{"formula": "AlCrTaC(11-20) slab", "sg": "#187", "case": "4.5 Å film", "xc": "r2SCAN", "remark": "doubtful: the cell's symmetry or starting geometry may have kept it from a lower structure", "density of states within about 0.2 eV of the Fermi level [states/eV per atom]": 0.447, "spin polarisation near the Fermi level [%]": 15.91, "largest spin moment on one atom [μB]": 1.252}
{"formula": "CuYSi(11-20) slab", "sg": "#187", "case": "4.1 Å film", "xc": "r2SCAN", "density of states within about 0.2 eV of the Fermi level [states/eV per atom]": 0.432}
{"formula": "ordered PtGe0.5Sn0.5", "sg": "#59", "xc": "r2SCAN+rVV10", "density of states within about 0.2 eV of the Fermi level [states/eV per atom]": 0.339}
{"formula": "CoTiGe2(1 0 0) slab", "sg": "#129", "case": "7.4 Å film", "xc": "HSE06", "density of states within about 0.2 eV of the Fermi level [states/eV per atom]": 0.370}
{"formula": "Sc2Se(10-11) slab", "sg": "#194", "case": "8.9 Å film", "xc": "PBEsol", "density of states within about 0.2 eV of the Fermi level [states/eV per atom]": 1.187}
{"formula": "ScSbSe", "sg": "#129", "xc": "HISS", "density of states within about 0.2 eV of the Fermi level [states/eV per atom]": 0.334}
{"formula": "Ir2Hf2Ca(1 0 0) slab", "sg": "#139", "case": "6.6 Å film", "xc": "EV93", "density of states within about 0.2 eV of the Fermi level [states/eV per atom]": 0.797}
{"formula": "Ni2PdTi2(1 0 0) slab", "sg": "#127", "case": "6.7 Å film", "xc": "r2SCAN", "density of states within about 0.2 eV of the Fermi level [states/eV per atom]": 0.907}